{"compound": "Mo1 N3 Y1", "space_group": "Cmcm", "method": "PBEsol", "lowest optical-branch frequency at the BZ center (negative for an imaginary mode) [cm⁻¹]": 90.32}
{"compound": "Br1 Cs2 I1 Li2 O1", "space_group": "I4mm", "method": "r2SCAN+D3(BJ)-ATM", "lowest optical-branch frequency at the BZ center (negative for an imaginary mode) [cm⁻¹]": -296.4, "average ε∞": 3.386, "long-wavelength refractive index n∞ averaged over polarisation directions": 1.840, "linear birefringence (e-ray index minus o-ray index)": 0.090}
{"compound": "LaIrNi", "space_group": "P-6m2", "method": "PET-OMat-S (machine-learned potential)", "lowest optical-branch frequency at the BZ center (negative for an imaginary mode) [cm⁻¹]": 80.64}
{"compound": "LuB₆ (lutetium hexaboride)", "space_group": "Pm3̄m", "method": "PET-OMat-S (machine-learned potential)", "lowest optical-branch frequency at the BZ center (negative for an imaginary mode) [cm⁻¹]": 10.45}
{"compound": "Mn3 V2", "space_group": "I4/mmm", "method": "HSE06", "remark": "doubtful: a missing or small moment may come from starting with too little spin, or none", "lowest optical-branch frequency at the BZ center (negative for an imaginary mode) [cm⁻¹]": 173.9}
{"compound": "Al3 Co4 Si1", "space_group": "P4/mmm", "method": "r2SCAN", "lowest optical-branch frequency at the BZ center (negative for an imaginary mode) [cm⁻¹]": -36.79}
{"compound": "ordered Sc₀.₅Ga₀.₂₅Al₀.₂₅N", "space_group": "I4̄", "method": "PET-OMat-S (machine-learned potential)", "lowest optical-branch frequency at the BZ center (negative for an imaginary mode) [cm⁻¹]": 220.5, "lattice thermal conductivity at 300 K, averaged over x, y and z [W/m·K]": 37.23, "lattice thermal conductivity perpendicular to the c axis at 300 K [W/m·K]": 38.29, "c-axis phonon thermal conductivity κph at T = 300 K [W/m·K]": 35.12, "directionally averaged lattice thermal conductivity at 300 K without isotope scattering [W/m·K]": 37.77}
{"compound": "TaRuCoMg", "space_group": "F-43m", "method": "PET-OMat-S (machine-learned potential)", "lowest optical-branch frequency at the BZ center (negative for an imaginary mode) [cm⁻¹]": 168.2}
{"compound": "Al3 Co1 Rh2", "space_group": "P3̄m1", "method": "PBEsol", "lowest optical-branch frequency at the BZ center (negative for an imaginary mode) [cm⁻¹]": 182.8, "basal-plane resistivity due to electron-phonon scattering at 300 K [μΩ cm]": 4.479, "phonon contribution to the c-axis resistivity at 300 K [μΩ cm]": 4.413, "electron-phonon coupling strength λ": 0.096, "electron MFP at 300 K [nm]": 53.17}
{"compound": "Ti6InGa", "space_group": "P-6m2", "system": "on the lattice of Ti6InBi", "method": "HSE06", "lowest optical-branch frequency at the BZ center (negative for an imaginary mode) [cm⁻¹]": 82.27}
{"compound": "ordered Cs₁.₅Rb₀.₅Te", "space_group": "P4̄m2", "system": "(001) plane strained biaxially by +0.75%", "method": "vdW-DF3-opt1", "lowest optical-branch frequency at the BZ center (negative for an imaginary mode) [cm⁻¹]": 36.90}
{"compound": "ZnAl2SeS3", "space_group": "Cm", "method": "PBEsol", "lowest optical-branch frequency at the BZ center (negative for an imaginary mode) [cm⁻¹]": 107.8, "average ε∞": 5.680, "long-wavelength refractive index n∞ averaged over polarisation directions": 2.383}
{"compound": "Mo5RuCuAl", "space_group": "Pmm2", "method": "PET-OMat-S (machine-learned potential)", "lowest optical-branch frequency at the BZ center (negative for an imaginary mode) [cm⁻¹]": 113.0}
{"compound": "ordered Cs₂Si₀.₅Ge₀.₅S₃", "space_group": "Cm", "system": "at p = 4 GPa", "method": "r2SCAN", "lowest optical-branch frequency at the BZ center (negative for an imaginary mode) [cm⁻¹]": 21.75}
{"compound": "LiSrAs", "space_group": "P4/nmm", "method": "PET-MAD-S 1.6 (machine-learned potential)", "lowest optical-branch frequency at the BZ center (negative for an imaginary mode) [cm⁻¹]": 90.02}
{"compound": "Al2 As1 In4 Sb5", "space_group": "P3m1", "system": "(0001) plane strained biaxially by +2%", "method": "PBEsol", "lowest optical-branch frequency at the BZ center (negative for an imaginary mode) [cm⁻¹]": 24.33}
{"compound": "F2 Rb1", "space_group": "I4/mmm", "system": "uniaxial strain ε = +2% along [100]", "method": "r2SCAN", "lowest optical-branch frequency at the BZ center (negative for an imaginary mode) [cm⁻¹]": 92.05}
{"compound": "Cd1 Cu2 In2 Se5", "space_group": "Cm", "method": "PBEsol", "lowest optical-branch frequency at the BZ center (negative for an imaginary mode) [cm⁻¹]": 35.80}
{"compound": "Ag1 Cu1 S1 Si1 Te3 Zn1", "space_group": "P1", "system": "(001) plane strained biaxially by +0.8%", "method": "MACE-MPA-0 (machine-learned potential)", "lowest optical-branch frequency at the BZ center (negative for an imaginary mode) [cm⁻¹]": 44.38}
{"compound": "wurtzite gallium arsenide", "space_group": "P6₃mc", "system": "(112̄0) plane strained biaxially by +1.5%", "method": "PET-OMAD-S+D3(BJ) (machine-learned potential)", "lowest optical-branch frequency at the BZ center (negative for an imaginary mode) [cm⁻¹]": 52.49}
{"compound": "NbS2", "space_group": "R-3m", "system": "-1.5% biaxial strain in the (0001) plane", "method": "optB88-vdW", "lowest optical-branch frequency at the BZ center (negative for an imaginary mode) [cm⁻¹]": 212.6}
{"compound": "ordered Ti₀.₅Zr₀.₅In₀.₅Ga₀.₅", "space_group": "P4mm", "method": "SevenNet-l3i5 (machine-learned potential)", "remark": "doubtful: it relaxed to a cell whose proportions differ from the given one's by over 8%", "lowest optical-branch frequency at the BZ center (negative for an imaginary mode) [cm⁻¹]": 100.0}
{"compound": "Mn1 Ti3", "space_group": "Immm", "system": "at p = 6 GPa", "method": "HSE06", "lowest optical-branch frequency at the BZ center (negative for an imaginary mode) [cm⁻¹]": 95.09}
{"compound": "TiGeO4", "space_group": "Cmmm", "system": "at 10 GPa", "method": "r2SCAN", "lowest optical-branch frequency at the BZ center (negative for an imaginary mode) [cm⁻¹]": 124.6, "lattice thermal conductivity at 300 K, averaged over x, y and z [W/m·K]": 31.97, "directionally averaged lattice thermal conductivity at 300 K without isotope scattering [W/m·K]": 32.81}
{"compound": "KY2F7", "space_group": "Cmmm", "method": "r2SCAN", "lowest optical-branch frequency at the BZ center (negative for an imaginary mode) [cm⁻¹]": 14.94, "average ε∞": 2.065, "long-wavelength refractive index n∞ averaged over polarisation directions": 1.437}
{"compound": "In3 N1 O3", "space_group": "R3̄m", "method": "r2SCAN", "lowest optical-branch frequency at the BZ center (negative for an imaginary mode) [cm⁻¹]": 74.71, "lattice thermal conductivity at 300 K, averaged over x, y and z [W/m·K]": 19.79, "lattice thermal conductivity perpendicular to the c axis at 300 K [W/m·K]": 18.99, "c-axis phonon thermal conductivity κph at T = 300 K [W/m·K]": 21.40, "directionally averaged lattice thermal conductivity at 300 K without isotope scattering [W/m·K]": 19.82}
{"compound": "ScTiZr6Cu4", "space_group": "I4mm", "system": "+2.4% biaxial strain in the (001) plane, other dimensions held", "method": "PBEsol", "lowest optical-branch frequency at the BZ center (negative for an imaginary mode) [cm⁻¹]": 64.08}
{"compound": "As1 Ba1 H1 Hg1", "space_group": "P4/nmm", "method": "HSE06", "remark": "doubtful: it relaxed to a cell whose proportions differ from the given one's by over 8%", "lowest optical-branch frequency at the BZ center (negative for an imaginary mode) [cm⁻¹]": -29.99}
{"compound": "Ir1 Rh1", "space_group": "P6̄m2", "method": "r2SCAN", "lowest optical-branch frequency at the BZ center (negative for an imaginary mode) [cm⁻¹]": 141.8, "basal-plane resistivity due to electron-phonon scattering at 300 K [μΩ cm]": 11.90, "phonon contribution to the c-axis resistivity at 300 K [μΩ cm]": 8.830, "electron-phonon coupling strength λ": 0.578, "electron MFP at 300 K [nm]": 4.438}
{"compound": "C1 Ge1 Pb2", "space_group": "R3m", "method": "PBEsol", "lowest optical-branch frequency at the BZ center (negative for an imaginary mode) [cm⁻¹]": 23.32}
{"compound": "GaAl3Bi4", "space_group": "P-4m2", "method": "PBEsol", "lowest optical-branch frequency at the BZ center (negative for an imaginary mode) [cm⁻¹]": 33.29, "lattice thermal conductivity at 300 K, averaged over x, y and z [W/m·K]": 12.51, "lattice thermal conductivity perpendicular to the c axis at 300 K [W/m·K]": 12.70, "c-axis phonon thermal conductivity κph at T = 300 K [W/m·K]": 12.15, "directionally averaged lattice thermal conductivity at 300 K without isotope scattering [W/m·K]": 12.54}
{"compound": "NbPO5", "space_group": "P4/nmm", "system": "+0.8% biaxial strain in the (100) plane", "method": "PBEsol", "lowest optical-branch frequency at the BZ center (negative for an imaginary mode) [cm⁻¹]": 52.83}